DFT results

cubic YScPtPd (No. 216) by hybrid DFT (HSE06) → E_form -1.2 eV per atom